Formula	Symmetry	System	Functional	Remark	Result	experiment
monoclinic Bi2AgIrO8	P2/m	-	PBEsol	-	D(E) averaged from about 0.4 eV below to about 0.4 eV above EF 0.449 states/eV per atom	-
rhombohedral GaInAg2Ca4	R-3m	Si on the Ga site (SiGa), 1 out of 4	optB88-vdW	-	D(E) averaged from about 0.4 eV below to about 0.4 eV above EF 0.618 states/eV per atom	-
In5AlAs2P4	P1	-	PET-OMAD-S (machine-learned potential)	-	ΔEf -0.25 eV atom⁻¹	-
orthorhombic Sb2Te3	Fdd2	-	LDA	without LO-TO splitting	ω_max(Γ) 160 cm^-1	Sb2Te3 (rhombohedral): highest zone-centre phonon = 165 cm⁻¹ (A1g mode)
(100)-oriented monoclinic CaSr6Ba2 surface	C2/m	film 12.5 angstroms in thickness	r2SCAN+SOC	doubtful	D(E) averaged from about 0.2 eV below to about 0.2 eV above EF 1.481 states/eV per atom	-
cubic SnTi3	Pm-3m	-	WC	-	D(E) averaged from about 0.4 eV below to about 0.4 eV above EF 1.511 states/eV per atom	-
(110)-oriented tetragonal Pt3RhNb4 surface	P4/mmm	film 7.9 angstroms in thickness	r2SCAN+SOC	-	D(E) averaged from about 0.2 eV below to about 0.2 eV above EF 1.045 states/eV per atom	-
tetragonal Zr3Hf2N5	I4/mmm	neutral Hf-site vacancy (VHf), 50-atom simulation cell, with respect to the elemental phases	PBEsol	-	energy of formation 2.45 eV	-
Au6Ag5Ge	Immm	-	PET-OMat-S (machine-learned potential)	without LO-TO splitting	ω_max(Γ) 142 cm^-1	-
orthorhombic TiSc2SrO6	Pmn2_1	K on the Sr site (KSr), 1 out of 4	SevenNet-0+D3(BJ) (machine-learned potential)	-	substitution energy E_sub 3.46 eV	-
monoclinic Au4YLa3Ge4	C2/m	-	PET-OMAD-S (machine-learned potential)	-	Voigt–Reuss–Hill shear modulus 38.42 GPa; Young's modulus (Voigt–Reuss–Hill average) 100.4 GPa; highest Γ-point phonon frequency of the simulation cell 205.5 cm^-1; E_mix (ref. LaAuGe and YAuGe, both P63/mmc) 0.625 meV atom⁻¹; polycrystalline Poisson's ratio ν (Hill average) 0.306; isotropic aggregate VP 3.759 km s⁻¹	-
(100)-oriented tetragonal Zn2AgBO4 surface	I-42m	film 4.7 angstroms in thickness	HSE03	-	calculated Eg (direct) 2.286 eV	-
trigonal TiCsO6I	P312	-	LDA	-	calculated largest energy gap near the Fermi level 1.850 eV; calculated energy of the lowest unoccupied state relative to the highest occupied state 1.850 eV	-
monoclinic MoZrPdSe6	Cm	sheet, 2-layer stack	HSEsol	-	calculated energy band gap 0.00 eV	-
trigonal Fe3LaBa2O9	P-3m1	neutral La-on-Ba antisite (LaBa), 45-site supercell	PBEsol+DMFT	-	maximum long-time d-shell magnetic moment in the paramagnetic phase 4.196 μB; largest equal-time local magnetic moment of any d shell 4.293 μB	-
(010)-oriented monoclinic Cd2BaCs2Te4 surface	C2/m	film 7.1 angstroms in thickness	PBEsol	-	E_vac − E_VBM 3.28 eV	-